Q: What does RPBE//rev-vdW-DF2 give for the dissociation step *CH₃C(CH₂)(CH₃)N → *CH₃C(CH₃)N + *CH₂ on the (110) facet of Mo (remark: not checked against measurements)?
A: The ΔE_rxn (species adsorbed separately) is -0.23 eV.

Q: What does PBEsol give for Li₂AgIn (F4̄3m, #216) (remark: not checked against measurements)?
A: The ballistic conductance per unit area across the (001) plane is 0.790 ×10¹⁵ S/m², the ballistic conductance per unit area across the (110) plane is 0.767 ×10¹⁵ S/m², the ballistic conductance per unit area across the (111) plane is 0.790 ×10¹⁵ S/m² and the orientation-averaged ballistic conductance per unit area is 0.782 ×10¹⁵ S/m².

Task: estimate the r2SCAN result for carbon replacing oxygen complexed with titanium replacing gallium in monoclinic Ga₂O₃ (in its lowest form at each charge) (remark: its two charges lie on unlike sites or axes; not checked against measurements).
Answer: charge-state transition level (-/+) referenced to the VBM 2.32 eV, pressure derivative of the (+1/-1) level position above the valence-band maximum 12 meV/GPa and pressure coefficient of the energy separation from the (+1/-1) level up to the CBM 33 meV/GPa

Q: What does r2SCAN give for a Ga atom (neighbours O at 1.83, 1.83 and 1.83 Å; nearest metal In at 3.06 Å; 2.01 Å from the defect) at an O vacancy (charge +1; the missing O was bonded to 1 In, 2 Ga and 1 Zn; nearest metals In at 2.0 Å, Ga at 2.0 Å, Zn at 2.5 Å, Ga at 2.5 Å and Ga at 3.5 Å) in amorphous multicomponent oxide with In, Ga and Zn cations in a mole ratio of 3:2:1 (remark: a learned potential made the glass; this form is never the stable one in HSE06)?
A: The integrated s spin density within the atom's PAW sphere is 0.035 electrons, the l = 1 projected spin population in the atom's PAW augmentation sphere is 0.068 electrons and the d component of the site-projected spin magnetisation (PAW sphere) is 0.014 electrons.

Task: estimate the r2SCAN result for silicon replacing indium complexed with the hydrogen interstitial in bixbyite In₂O₃ (Ia3̄, #206) (charge +2, C1 symmetry, local vibrational mode: the 3rd highest of 7, a bend or wag of H across its bond to O).
Answer: H→D isotope shift of the defect's harmonic vibrational frequency -250.9 cm⁻¹, harmonic H/D frequency ratio with the defect's H replaced by D 1.365 and ¹⁶O → ¹⁸O isotope shift of the harmonic frequency for an O atom 0.98 Å from the defect H atom -2.2 cm⁻¹

Q: What does r2SCAN-D4//ωB97X-D3(BJ) give for the gas-phase formation of CH₃Si(CH₃)₂SiH₃ and SiH₄ from SiH(CH₃)₃ and Si₂H₆ by silylation (remark: not checked against measurements)?
A: The enthalpic barrier at 298 K from infinitely separated reactants along the singlet reaction path is 248.3 kJ mol⁻¹.

Q: What does LAK on r2SCAN geometries give for an O atom (bonded to 2 Ga and 2 Zn; 2.53 Å from the defect) at an O vacancy holding two H (charge 0; as two H on metals; the missing O was bonded to 2 Ga and 2 Zn; nearest metals Ga at 1.9 Å, Zn at 2.3 Å, Zn at 2.7 Å, Zn at 3.0 Å and Ga at 3.0 Å) in amorphous GaZnO_x (Ga/Zn = 1/1) (remark: such values missed their lab check; a learned potential made the glass)?
A: The ¹⁷O quadrupole coupling constant (C_Q) is -3.37 MHz.

Q: What does HSE06 give for fluorine replacing oxygen complexed with the hydrogen interstitial in quartz (SiO₂) (P3₂21, #154) (charge +1, spin 1/2, about C1 symmetry, nucleus: H with 1 Si at 1.98 Å and 2 O at 2.25 to 2.27 Å, part of the defect and with the most spin) (remark: this charge is never the stable one)?
A: The isotropic component of the ¹H hyperfine tensor is 1351 MHz, the ¹H anisotropic hyperfine constant b (A∥ = a + 2b) is 7.24 MHz, the ∫(ρ↑ − ρ↓) dV over the atom's Voronoi cell is 0.756 electrons, the PAW-sphere s spin population of the atom is 0.361 electrons and the local p-channel spin population (PAW-sphere projection) is 0.001 electrons.

Task: estimate the transition-state theory on r2SCAN+rVV10 (no better than guessing on published processes) result for the initial uptake of dichlorobis(cyclopentadienyl)hafnium after the inhibitor butanethiol (100 Pa; a layer with a one-molecule gap in each cell wherever it stays) on clean Cu(111) vs. amorphous HfO₂ with 6.7 OH/nm² (precursor at 10 Pa) (remark: this method missed its lab check on sticking probabilities; first steps on ideal surfaces, not a film's selectivity; one patch of a glass that a learned potential made; the limits are for a further step that takes 1 s or no time; this approach missed its lab check on selectivity; uptake on Cu(111) is rough; uptake on HfO2 is rough).
Answer: lower limit of log10 of the uptake-rate ratio Cu(111)/HfO₂ at 150 °C -30.0, lower limit of log10 of the uptake-rate ratio Cu(111)/HfO₂ at 250 °C -27.1, upper limit of the common logarithm of the uptake rate on Cu(111) divided by that on HfO₂, 150 °C -27.1 and upper limit of the common logarithm of the uptake rate on Cu(111) divided by that on HfO₂, 250 °C -22.4

Task: estimate the scalar-relativistic r2SCAN result for a single gas-phase pair of neutral Na and Ti atoms (lowest electronic state found, relative to the separate atoms) (remark: not checked against measurements).
Answer: interatomic potential at 0.125 Å 11898.8 eV, interatomic potential at 0.15 Å 8655.1 eV, interatomic potential at 0.2 Å 4963.2 eV, interatomic potential at 0.25 Å 3102.5 eV, interatomic potential at 0.3 Å 2089.5 eV and interatomic potential at 0.35 Å 1489.4 eV

Q: What does r2SCAN+rVV10 give for a vacuum-separated ZrO₂ (100) slab containing 6 cation layers and constructed from the monoclinic structure (space group P21/c) (with 2 HCl taken up on each face per 28 Å² cell) (remark: not checked against measurements)?
A: The mean QTAIM charge of the cations in cation plane 1 from the surface (top and bottom averaged) is 2.63 e, the mean QTAIM charge of the cations in cation plane 2 from the surface (top and bottom averaged) is 2.68 e and the mean QTAIM charge of the cations in cation plane 3 from the surface (top and bottom averaged) is 2.67 e.

Q: What does r2SCAN give for rhodium replacing hafnium in monoclinic HfO₂ (net spin 1 μB at charge -4 and 0 μB at charge -5) (remark: one charge is never the lowest (negative U); the host also self-traps holes; such barriers missed their lab check, and real ones can be far lower)?
A: The non-radiative hole-capture barrier by Marcus theory, starting from charge state -5 is 2.09 eV.

Q: What does r2SCAN-D4/SMD//B3LYP-D4 give for aqueous Zr-O scission with HF as the etching species (Zr(OH)₃-OZr(OH)₃ cluster for ZrO₂) (3 further explicit waters, etchant at 1 mol/L, an alternative to the lowest path found, a path on which the metal first binds the new group) (remark: this method missed its lab check; the metal has fewer neighbors than in many solids, so may react far more easily than its film; the metal may hold too few waters; ωB97M-V's barriers on metals are below measured ones; forms with a further bridge, which can be much lower, were left out)?
A: The effective activation Gibbs energy at 25 °C (maximum rise above the lowest preceding minimum, reactants included) is 47.5 kJ mol⁻¹.

Q: What does B2GP-PLYP-D3(BJ)//ωB97X-D3(BJ) give for FeF₂(CO) → FeF(CO) + F (gas phase) (remark: not checked against measurements; spin-contaminated)?
A: The bond dissociation energy at 0 K is 4.64 eV.

Task: estimate the r2SCAN result for an O atom (bonded to 3 In and 1 Ga; to 3 In without the defect; 2.63 Å from the defect) at interstitial H (charge -1; as a hydroxyl; nearest metals Ga at 2.4 Å, Zn at 2.5 Å, Ga at 2.8 Å, Ga at 2.9 Å and In at 3.0 Å) in amorphous multicomponent oxide with In, Ga and Zn cations in a mole ratio of 4:2:3 (remark: such values missed their lab check; a learned potential made the glass; it may ionize in a larger cell; metals trap two of the electrons, and in HSE06 such forms are almost never as stable as charge +1; includes a lasting rearrangement of the glass).
Answer: ¹⁷O quadrupole coupling constant (C_Q) 3.55 MHz and EFG asymmetry parameter η 0.04

Task: estimate the PBEsol result for tetragonal (P42/nmc) HfO2 with Y on 6.25% of the cation sites and F on 3.12% of the anion sites (stress-free, one quasi-random Hf30Y2O62F2 cell) (remark: not checked against measurements; the tetragonal cell is distorted, and is tetragonal only on average).
Answer: shortest edge length of the pseudo-cubic unit cell 5.085 angstrom, median of the three pseudocubic lattice parameters 5.086 angstrom and longest cell edge in the pseudocubic setting 5.179 angstrom

Task: estimate the transition-state theory on optB88-vdW//r2SCAN+rVV10 result for SiH4 adsorbed on H-terminated Ge(100)-(2×1), one H per surface dimer atom (1.28 nm² cell, gas at 10 Pa) (remark: not checked against measurements).
Answer: log10 of the equilibrium fractional coverage by the intact molecule at 250 °C, ignoring reactions -7.7

Task: estimate the r2SCAN result for interstitial N in rhombohedral LaAlO3 (R-3c) (in the lowest form on its migration path) (remark: rough, as the host's stress is far from linear; a rival form or path lies close; not checked against measurements).
Answer: relaxation volume in charge state -1 with the Fermi level at the valence band maximum 15.7 Å3 and charge-state -1 relaxation volume, Fermi level pinned to the conduction band edge 16.6 Å3

Q: What does r2SCAN+rVV10 give for a 4-atom Ag cluster on bare TiN(100) (lowest form found, unreacted with the surface) (remark: this method missed its lab check; a larger cell may hold a lower, longer shape)?
A: The energy per atom to break the cluster up completely into isolated adatoms on the surface is 0.55 eV, the E_(N−1) + E1 − EN (adsorbed clusters and isolated adatom) is 0.97 eV, the formation energy per atom with respect to bulk metal is 1.05 eV, the energy released per atom on forming the adsorbed cluster from free gas-phase atoms (positive if exothermic) is 2.13 eV and the energy to split into supported clusters of 2 and 2 atoms is 1.43 eV.

Task: estimate the transition-state theory on ωB97M(2)//ωB97M-V result for the gas-phase reaction TaEt5 → TaHEt4 + C2H4 (remark: not checked against measurements; the saddle lies below the separated products).
Answer: lg(k∞/s⁻¹) at T = 200 °C 1.8, lg(k∞/s⁻¹) at T = 300 °C 3.7 and lg(k∞/s⁻¹) at T = 400 °C 5.1

Task: estimate the HSE06 result for a vacancy of Al in wurtzite AlN (P63mc) (net spin 1 μB at charge -2 and 0 μB at charge -3, in a metastable form at charge -2) (remark: such values missed their lab check).
Answer: emission bandwidth at 0 K for electron capture by a center of charge -2 0.57 eV

Q: What does scalar-relativistic r2SCAN give for a single gas-phase pair of neutral Mn and Zr atoms (lowest electronic state found, positive if the Zr end is positive)?
A: The dipole moment at R = 2 Å is 1.57 D.

Task: estimate the r2SCAN result for an O atom (bonded to 2 In and 1 Ga; 3.10 Å from the defect) at an O vacancy holding two H (charge 0; as two H on metals; the missing O was bonded to 1 In and 2 Ga; nearest metals Ga at 1.8 Å, In at 2.2 Å, Ga at 2.5 Å, Ga at 2.9 Å and Ga at 3.5 Å) in amorphous InGaO_x (In/Ga = 3/1) (remark: such values missed their lab check; a learned potential made the glass).
Answer: ¹⁷O quadrupole coupling constant (C_Q) -5.31 MHz and EFG asymmetry parameter η 0.65

Task: estimate the PBE0-D3(BJ) result for the gas-phase reaction AsMe3 + H2O → AsMe2(OH) + CH4 (remark: not checked against measurements).
Answer: reaction enthalpy at 298 K -21.7 kJ mol⁻¹ and entropy of reaction at 298 K and 1 bar 3 J/(mol K)